Calculations on the (11-20) surface of NiCu2Al (R3m) (7.9 Å film) with N12 yield an electron work function of 3.95 eV.
With DFT (PBEsol), we obtain for a (100)-oriented ZnLaCa surface (I4mm) (5.4 Å thick layer) an electron work function of 3.25 eV.